1. tetragonal Sc2Rh5GaB2 (P4/mbm), structure optimized with r2SCAN: r2SCAN with spin–orbit coupling ballistic-limit conductance per cross-sectional area, current crossing the (001) plane 0.338 ×10¹⁵ S/m², ballistic-limit conductance per cross-sectional area, current crossing the (100) plane 0.195 ×10¹⁵ S/m², ballistic-limit conductance per cross-sectional area, current crossing the (110) plane 0.188 ×10¹⁵ S/m², ballistic-limit conductance per cross-sectional area, current crossing the (101) plane 0.330 ×10¹⁵ S/m², ballistic-limit conductance per cross-sectional area, current crossing the (111) plane 0.322 ×10¹⁵ S/m²
2. cubic Ti3AlC (Pm-3m), structure optimized with r2SCAN: LAK (remark: the lattice has imaginary phonons at 295 K in one or more functionals) ballistic-limit conductance per cross-sectional area, current crossing the (001) plane 0.479 ×10¹⁵ S/m², ballistic-limit conductance per cross-sectional area, current crossing the (110) plane 0.438 ×10¹⁵ S/m², ballistic-limit conductance per cross-sectional area, current crossing the (111) plane 0.442 ×10¹⁵ S/m²
3. cubic Ti2Rh6B (Fm-3m), structure optimized with r2SCAN: HSE06 ballistic-limit conductance per cross-sectional area, current crossing the (001) plane 0.630 ×10¹⁵ S/m², ballistic-limit conductance per cross-sectional area, current crossing the (110) plane 0.623 ×10¹⁵ S/m², ballistic-limit conductance per cross-sectional area, current crossing the (111) plane 0.640 ×10¹⁵ S/m²
4. CaPb3 (Pm-3m), r2SCAN structure: LAK (remark: the lattice has imaginary phonons at 295 K in one or more functionals) ballistic-limit conductance per cross-sectional area, current crossing the (001) plane 0.287 ×10¹⁵ S/m², ballistic-limit conductance per cross-sectional area, current crossing the (110) plane 0.310 ×10¹⁵ S/m², ballistic-limit conductance per cross-sectional area, current crossing the (111) plane 0.316 ×10¹⁵ S/m²
5. orthorhombic Ca3Rh8B6 (Fmmm), relaxed using the r2SCAN functional, a the shortest axis and c the longest: HSE06 ballistic-limit conductance per cross-sectional area, current crossing the (001) plane 0.269 ×10¹⁵ S/m², ballistic-limit conductance per cross-sectional area, current crossing the (100) plane 0.325 ×10¹⁵ S/m², ballistic-limit conductance per cross-sectional area, current crossing the (010) plane 0.262 ×10¹⁵ S/m², ballistic-limit conductance per cross-sectional area, current crossing the (110) plane 0.313 ×10¹⁵ S/m², ballistic-limit conductance per cross-sectional area, current crossing the (101) plane 0.323 ×10¹⁵ S/m², ballistic-limit conductance per cross-sectional area, current crossing the (011) plane 0.282 ×10¹⁵ S/m²
6. hexagonal InTaS2 (P-6m2), structure optimized with r2SCAN: HSE06 ballistic-limit conductance per cross-sectional area, current crossing the (0001) plane 0.206 ×10¹⁵ S/m², ballistic-limit conductance per cross-sectional area, current crossing the (10-10) plane 0.388 ×10¹⁵ S/m², ballistic-limit conductance per cross-sectional area, current crossing the (11-20) plane 0.385 ×10¹⁵ S/m², ballistic-limit conductance per cross-sectional area, current crossing the (10-11) plane 0.388 ×10¹⁵ S/m²
7. tetragonal HfCuSi2 (P4/nmm), structure optimized with r2SCAN: r²SCAN ballistic-limit conductance per cross-sectional area, current crossing the (001) plane 0.406 ×10¹⁵ S/m², ballistic-limit conductance per cross-sectional area, current crossing the (100) plane 0.564 ×10¹⁵ S/m², ballistic-limit conductance per cross-sectional area, current crossing the (110) plane 0.520 ×10¹⁵ S/m², ballistic-limit conductance per cross-sectional area, current crossing the (101) plane 0.553 ×10¹⁵ S/m², ballistic-limit conductance per cross-sectional area, current crossing the (111) plane 0.521 ×10¹⁵ S/m²
8. orthorhombic V2B3 (Cmcm): TASK (remark: not checked against measurements) ballistic-limit conductance per cross-sectional area, current crossing the (111) plane 0.764 ×10¹⁵ S/m², direction-averaged specific Sharvin conductance 0.739 ×10¹⁵ S/m²
9. orthorhombic ScNiB4 (Pbam), after r2SCAN structural relaxation, unit cell with c < a < b: LAK ballistic-limit conductance per cross-sectional area, current crossing the (001) plane 0.575 ×10¹⁵ S/m², ballistic-limit conductance per cross-sectional area, current crossing the (100) plane 0.425 ×10¹⁵ S/m², ballistic-limit conductance per cross-sectional area, current crossing the (010) plane 0.302 ×10¹⁵ S/m², ballistic-limit conductance per cross-sectional area, current crossing the (110) plane 0.398 ×10¹⁵ S/m², ballistic-limit conductance per cross-sectional area, current crossing the (101) plane 0.543 ×10¹⁵ S/m², ballistic-limit conductance per cross-sectional area, current crossing the (011) plane 0.562 ×10¹⁵ S/m²
10. orthorhombic YNiGa4 (Cmcm), r²SCAN meta-GGA geometry, axes labelled b, c, a from longest to shortest: r2SCAN with spin–orbit coupling ballistic-limit conductance per cross-sectional area, current crossing the (001) plane 0.511 ×10¹⁵ S/m², ballistic-limit conductance per cross-sectional area, current crossing the (100) plane 0.536 ×10¹⁵ S/m², ballistic-limit conductance per cross-sectional area, current crossing the (010) plane 0.361 ×10¹⁵ S/m², ballistic-limit conductance per cross-sectional area, current crossing the (110) plane 0.524 ×10¹⁵ S/m², ballistic-limit conductance per cross-sectional area, current crossing the (101) plane 0.520 ×10¹⁵ S/m², ballistic-limit conductance per cross-sectional area, current crossing the (011) plane 0.484 ×10¹⁵ S/m²
11. β-NbPd3 (Pmmn), r2SCAN structure, axes c < a < b: r²SCAN ballistic-limit conductance per cross-sectional area, current crossing the (111) plane 0.427 ×10¹⁵ S/m²
12. cubic YAg2In (Fm-3m), structure optimized with r2SCAN: HSE06 ballistic-limit conductance per cross-sectional area, current crossing the (001) plane 0.420 ×10¹⁵ S/m², ballistic-limit conductance per cross-sectional area, current crossing the (110) plane 0.423 ×10¹⁵ S/m², ballistic-limit conductance per cross-sectional area, current crossing the (111) plane 0.452 ×10¹⁵ S/m²
13. orthorhombic PtSi (Pnma): HSE06 (remark: not checked against measurements; the lattice has imaginary phonons at 295 K in one or more functionals) ballistic-limit conductance per cross-sectional area, current crossing the (111) plane 0.455 ×10¹⁵ S/m², direction-averaged specific Sharvin conductance 0.445 ×10¹⁵ S/m²
14. Pt3Bi2S2 (I213), r2SCAN structure: r²SCAN ballistic-limit conductance per cross-sectional area, current crossing the (001) plane 0.208 ×10¹⁵ S/m², ballistic-limit conductance per cross-sectional area, current crossing the (110) plane 0.207 ×10¹⁵ S/m², ballistic-limit conductance per cross-sectional area, current crossing the (111) plane 0.210 ×10¹⁵ S/m²
15. cubic Pd3Bi2S2 (I213), structure optimized with r2SCAN: LAK ballistic-limit conductance per cross-sectional area, current crossing the (001) plane 0.250 ×10¹⁵ S/m², ballistic-limit conductance per cross-sectional area, current crossing the (110) plane 0.253 ×10¹⁵ S/m², ballistic-limit conductance per cross-sectional area, current crossing the (111) plane 0.259 ×10¹⁵ S/m²
16. B2 NiBe: RPBE (remark: not checked against measurements; the lattice has imaginary phonons at 295 K in one or more functionals) ballistic-limit conductance per cross-sectional area, current crossing the (001) plane 1.02 ×10¹⁵ S/m², ballistic-limit conductance per cross-sectional area, current crossing the (110) plane 1.01 ×10¹⁵ S/m², ballistic-limit conductance per cross-sectional area, current crossing the (111) plane 1.05 ×10¹⁵ S/m², direction-averaged specific Sharvin conductance 1.02 ×10¹⁵ S/m²
17. orthorhombic SrSn4 (Cmcm), r²SCAN meta-GGA geometry, axes labelled b, c, a from longest to shortest: PBEsol ballistic-limit conductance per cross-sectional area, current crossing the (111) plane 0.581 ×10¹⁵ S/m²
18. orthorhombic Sc2Os5B4 (Pbam), after r2SCAN structural relaxation, unit cell with c < a < b: HSE06 (remark: its Fermi surface is small, so slight doping could change this greatly) ballistic-limit conductance per cross-sectional area, current crossing the (001) plane 0.0470 ×10¹⁵ S/m², ballistic-limit conductance per cross-sectional area, current crossing the (100) plane 0.0296 ×10¹⁵ S/m², ballistic-limit conductance per cross-sectional area, current crossing the (010) plane 0.0583 ×10¹⁵ S/m², ballistic-limit conductance per cross-sectional area, current crossing the (110) plane 0.0444 ×10¹⁵ S/m², ballistic-limit conductance per cross-sectional area, current crossing the (101) plane 0.0454 ×10¹⁵ S/m², ballistic-limit conductance per cross-sectional area, current crossing the (011) plane 0.0490 ×10¹⁵ S/m²
19. tetragonal HfNi4P2 (P42/mnm), structure optimized with r2SCAN: PBEsol ballistic-limit conductance per cross-sectional area, current crossing the (001) plane 0.660 ×10¹⁵ S/m², ballistic-limit conductance per cross-sectional area, current crossing the (100) plane 0.599 ×10¹⁵ S/m², ballistic-limit conductance per cross-sectional area, current crossing the (110) plane 0.616 ×10¹⁵ S/m², ballistic-limit conductance per cross-sectional area, current crossing the (101) plane 0.647 ×10¹⁵ S/m², ballistic-limit conductance per cross-sectional area, current crossing the (111) plane 0.636 ×10¹⁵ S/m²
20. rock salt SnAs (Fm-3m), structure optimized with r2SCAN: r²SCAN ballistic-limit conductance per cross-sectional area, current crossing the (001) plane 0.689 ×10¹⁵ S/m², ballistic-limit conductance per cross-sectional area, current crossing the (110) plane 0.792 ×10¹⁵ S/m², ballistic-limit conductance per cross-sectional area, current crossing the (111) plane 0.838 ×10¹⁵ S/m²
21. tetragonal Hf2Hg (I4/mmm), structure optimized with r2SCAN: HSE06 (remark: the lattice has imaginary phonons at 295 K in one or more functionals) ballistic-limit conductance per cross-sectional area, current crossing the (001) plane 0.282 ×10¹⁵ S/m², ballistic-limit conductance per cross-sectional area, current crossing the (100) plane 0.495 ×10¹⁵ S/m², ballistic-limit conductance per cross-sectional area, current crossing the (110) plane 0.552 ×10¹⁵ S/m², ballistic-limit conductance per cross-sectional area, current crossing the (101) plane 0.483 ×10¹⁵ S/m², ballistic-limit conductance per cross-sectional area, current crossing the (111) plane 0.541 ×10¹⁵ S/m²
22. tetragonal Mg2Rh5GeB2 (P4/mbm), structure optimized with r2SCAN: HSE06 ballistic-limit conductance per cross-sectional area, current crossing the (001) plane 0.316 ×10¹⁵ S/m², ballistic-limit conductance per cross-sectional area, current crossing the (100) plane 0.218 ×10¹⁵ S/m², ballistic-limit conductance per cross-sectional area, current crossing the (110) plane 0.218 ×10¹⁵ S/m², ballistic-limit conductance per cross-sectional area, current crossing the (101) plane 0.311 ×10¹⁵ S/m², ballistic-limit conductance per cross-sectional area, current crossing the (111) plane 0.305 ×10¹⁵ S/m²
23. fluorite-type PtAl2, structure optimized with r2SCAN: r²SCAN ballistic-limit conductance per cross-sectional area, current crossing the (001) plane 0.925 ×10¹⁵ S/m², ballistic-limit conductance per cross-sectional area, current crossing the (110) plane 0.897 ×10¹⁵ S/m², ballistic-limit conductance per cross-sectional area, current crossing the (111) plane 0.928 ×10¹⁵ S/m²
24. Pt2Al3 (P-3m1): TASK (remark: not checked against measurements) ballistic-limit conductance per cross-sectional area, current crossing the (0001) plane 0.310 ×10¹⁵ S/m², ballistic-limit conductance per cross-sectional area, current crossing the (10-10) plane 0.479 ×10¹⁵ S/m², ballistic-limit conductance per cross-sectional area, current crossing the (11-20) plane 0.483 ×10¹⁵ S/m², ballistic-limit conductance per cross-sectional area, current crossing the (10-11) plane 0.433 ×10¹⁵ S/m², direction-averaged specific Sharvin conductance 0.431 ×10¹⁵ S/m²